Simulation summary

Q: What does DFT (PBE) give for an atomically thin sheet of Au3Ga3S2Se4?
A: The density of states within about 0.2 eV of the Fermi level is 0.424 states/eV per atom.

Task: estimate the r²SCAN+D3(BJ) result for orthorhombic GaAlP2N4 (space group Pmm2).
Answer: density of states within about 0.2 eV of the Fermi level 0.119 states/eV per atom

Q: What does r2SCAN meta-GGA give for hexagonal TiZrN2 (space group P-6m2)?
A: The density of states within about 0.2 eV of the Fermi level is 0.503 states/eV per atom, the mean Fermi velocity is 3.184 10⁵ m/s, the spin polarisation near the Fermi level is 28.57 % and the largest spin moment on one atom is 0.501 μB.

Q: What does DFT (PBE) give for cubic RuFeNiAl (space group F-43m) (uniaxial [111] strain of -0.8%)?
A: The density of states within about 0.2 eV of the Fermi level is 0.808 states/eV per atom, the mean Fermi velocity is 2.369 10⁵ m/s, the spin polarisation near the Fermi level is -64.00 %, the largest spin moment on one atom is 2.916 μB, the energy relative to the unstrained cell is 0.844 meV/atom and the uniaxial stress, positive in tension is -2.489 GPa.

Task: estimate the WC result for L10 NiZn (space group P4/mmm) (-1% uniaxial strain along [110]).
Answer: density of states within about 0.2 eV of the Fermi level 0.304 states/eV per atom, energy relative to the unstrained cell 0.519 meV/atom and uniaxial stress, positive in tension -1.228 GPa

Task: estimate the WC result for TiGeSi (space group C2/c).
Answer: density of states within about 0.2 eV of the Fermi level 0.374 states/eV per atom

Task: estimate the r2SCAN meta-GGA result for half-Heusler LuPtBi (space group F-43m).
Answer: density of states within about 0.2 eV of the Fermi level 0.047 states/eV per atom

Task: estimate the DFT (PBE) result for cubic ZrHg3 (space group Pm-3m).
Answer: density of states within about 0.2 eV of the Fermi level 0.888 states/eV per atom, mean Fermi velocity 3.721 10⁵ m/s, shear modulus (Hill average) 26.07 GPa, Young's modulus (Hill average) 70.86 GPa, elastic constant C11 101.0 GPa and elastic constant C12 75.01 GPa

Q: What does TPSS give for hexagonal AlPbO2 (space group P63/mmc)?
A: The density of states within about 0.2 eV of the Fermi level is 0.255 states/eV per atom.

Q: What does DFT (PBEsol) give for trigonal TaSnPtS6 (space group P3m1) (pressure: 2 GPa)?
A: The density of states within about 0.2 eV of the Fermi level is 0.230 states/eV per atom.

Q: What does DFT (PBEsol) give for tetragonal FeNi2Ge (space group P4/mmm) (biaxial ε∥ = +2%, (001) plane) (remark: not the ground state)?
A: The density of states within about 0.2 eV of the Fermi level is 0.799 states/eV per atom, the mean Fermi velocity is 2.096 10⁵ m/s, the spin polarisation near the Fermi level is -59.43 %, the largest spin moment on one atom is 2.141 μB, the energy relative to the unstrained cell is 8.108 meV/atom and the mean in-plane stress, positive in tension is 5.518 GPa.

Q: What does AM05 give for trigonal CoCu (space group P3m1)?
A: The density of states within about 0.2 eV of the Fermi level is 0.834 states/eV per atom, the spin polarisation near the Fermi level is -58.91 % and the largest spin moment on one atom is 1.648 μB.

Q: What does r2SCAN meta-GGA give for cubic Mn3AlGe (space group Pm-3m) (pressure: 10 GPa)?
A: The density of states within about 0.2 eV of the Fermi level is 0.541 states/eV per atom, the spin polarisation near the Fermi level is -8.50 % and the largest spin moment on one atom is 3.620 μB.

Q: What does DFT-LDA give for Ag2HN (space group R3m)?
A: The density of states within about 0.2 eV of the Fermi level is 0.198 states/eV per atom and the mean Fermi velocity is 2.074 10⁵ m/s.

Task: estimate the r2SCAN meta-GGA result for Hf2TiC3 (space group I4/mmm).
Answer: density of states within about 0.2 eV of the Fermi level 0.123 states/eV per atom

Task: estimate the LAK result for hexagonal ReB2 (space group P63/mmc).
Answer: density of states within about 0.2 eV of the Fermi level 0.200 states/eV per atom